First-principles data

cubic CaSiO3 perovskite in #221, K incorporated on the Ca sublattice (K_Ca), 1 out of 7
functional: r2SCAN
lattice parameter a: 3.584 Å
mean dopant–neighbour distance over the 12 closest atoms: 2.589 Å
relative variation of the volume per atom: 0.730 %

TiTaNbIr intermetallic in #216
functional: r2SCAN+SOC
mean density of states in a window of roughly ±0.2 eV centred on EF: 0.717 states/eV per atom
Fermi-surface average of vF: 3.809 10⁵ m/s

B1 LuSe
functional: r2SCAN
K0: 93 GPa

strontium titanium oxide (Sr3TiO5) in #140
functional: r2SCAN+D3(BJ)-ATM
calculated largest spacing between adjacent energy levels near the Fermi level: 3.454 eV
calculated HOMO-LUMO gap: 3.454 eV

La5CSe4 in #79, Te incorporated on the Se sublattice (Te_Se), 1 out of 12
functional: r2SCAN
energy of substitution: 1.1 eV

Sc5Ir4Pd intermetallic in #123, (110) surface plane, 8.9-Å-thick slab
functional: r2SCAN
work function: 4.1 eV

VRuPtNi in Pmmm, Nb substituting for V, 1 in 8
functional: HSE06
energy of substitution: -0.5 eV

rhodium aluminum germanide (RhAl4Ge) in #141
functional: r2SCAN
lattice parameter a: 5.967 Å
c lattice constant: 11.76 Å
calculated density: 4.495 g cm⁻³
avg. NN distance rNN: 2.522 Å
minimum atomic pair distance r_min: 2.496 Å

Ni5Cu4 intermetallic in #139
functional: PBEsol
mean density of states in a window of roughly ±0.4 eV centred on EF: 1.484 states/eV per atom

potassium silver zirconium telluride (K2Ag2ZrTe4) in #21, vanadium incorporated on the Zr sublattice, 1 out of 4
functional: r2SCAN
lattice parameter a: 6.467 Å
cell length b: 14.65 Å
c lattice constant: 6.453 Å
mean dopant–neighbour distance over the 4 closest atoms: 2.605 Å
relative variation of the volume per atom: -0.824 %

hafnium iridium silicide (Hf2IrSi2) in #71, (100) surface plane, 5.6-Å-thick slab
functional: PBEsol
mean density of states in a window of roughly ±0.2 eV centred on EF: 0.634 states/eV per atom

ScPd intermetallic in #221
functional: EV93
mean density of states in a window of roughly ±0.4 eV centred on EF: 0.736 states/eV per atom

Ti2ZnAl3 intermetallic in #65, (100) surface plane, 3.8-Å-thick slab
functional: HSE06
calculated electronic band gap: 0.0 eV

hafnium vanadium germanide (HfV6Ge6) in #191, (10-11) surface plane, 7.8-Å-thick slab
functional: r2SCAN
work function: 4.4 eV

CaZn2GaAl in Imm2, (100) surface, 10.2 Å film
functional: HSE06
work function: 3.9 eV

Zr6PtPd intermetallic in #139, (100) surface plane, 9.3-Å-thick slab
functional: HSE12s
remark: doubtful: it includes the strain energy of another functional's geometry
γ_surf: 1.6 J/m²

Sc4Ru2NiGa intermetallic in #166, Y incorporated on the Sc sublattice (Y_Sc) (next to 3 Ga, 1 Ni, 4 Ru and 6 Sc), 1 out of 16
functional: PET-OMat-S (machine-learned potential)
energy of substitution: 0.6 eV

Sc4CoCu3 intermetallic in #123, (110) surface plane, 11.2-Å-thick slab
functional: r2SCAN
remark: doubtful
work function: 3.7 eV

berndtite (SnS2) in #164, Au incorporated on the Sn sublattice (Au_Sn), 1 out of 9
functional: HSE06
remark: doubtful: it includes the strain energy of another functional's geometry
energy of substitution: 2.6 eV

SrCrMn2F8 in Cmmm, (100) surface, 10.5 Å film
functional: HSE06
remark: not the ground state
ionization potential (IP): 5.2 eV

Ca2Nb2O7 in C2/m, (110) surface, 16.4 Å film
functional: vdW-DF3-opt1
ionization potential (IP): 6.8 eV

In2Se in P63/mmc, Cd substituting for In, 1 in 16
functional: optB88-vdW
mean density of states in a window of roughly ±0.4 eV centred on EF: 0.192 states/eV per atom

W2Mo3S4Se6 in #8, sheet, N = 2 layers
functional: rVV10
remark: doubtful
EA: 4.1 eV

Ti3Rh4Au intermetallic in #166, (10-10) surface plane, 3.8-Å-thick slab
functional: r2SCAN
mean density of states in a window of roughly ±0.2 eV centred on EF: 0.727 states/eV per atom

cadmium zinc tin oxide (CdZn3SnO6) in #160, neutral Sn on the Zn site (Sn_Zn) (site 2 of 3), 33-atom cell, chemical potentials of the pure elements
functional: MACE-MPA-0 (machine-learned potential)
E_f: -0.5 eV

Mg5Pd4Ni intermetallic in #123, Fe incorporated on the Pd sublattice (Fe_Pd) (next to 8 Mg, 1 Ni and 5 Pd), 1 out of 16
functional: r2SCAN
energy of substitution: 2.5 eV

LaZn2Al2 intermetallic in #139, Hg incorporated on the Al sublattice (Hg_Al), 1 out of 10
functional: AM05
mean density of states in a window of roughly ±0.4 eV centred on EF: 0.361 states/eV per atom

IrNi5 in P-62m, (10-10) surface, 15.0 Å film
functional: MACE-MPA-0 (machine-learned potential)
γ_surf: 2.4 J/m²

titanium tantalum niobium carbide (Ti3TaNb3C7) in #160, Cl incorporated on the C sublattice (Cl_C) (site 5 of 7), x_Cl = 3.57%
functional: r2SCAN
remark: doubtful: the average over energy may be far from the value at the Fermi level itself, and can even change the other way
mean density of states in a window of roughly ±0.4 eV centred on EF: 0.277 states/eV per atom

calcium copper aluminum sulfide (CaCu2AlS4) in #121, neutral S on the Al site (S_Al), 32-atom cell, chemical potentials of the pure elements
functional: r2SCAN
E_f: 5.0 eV

ErAu2Sn intermetallic in #139
functional: HSE06
mean density of states in a window of roughly ±0.4 eV centred on EF: 0.287 states/eV per atom
spin polarisation in the vicinity of the Fermi level: 0.55 %
maximum atom-resolved spin moment: 3.033 μ_B

Zr2AgIn intermetallic in #123, (110) surface plane, 6.6-Å-thick slab
functional: HSE06
work function: 3.9 eV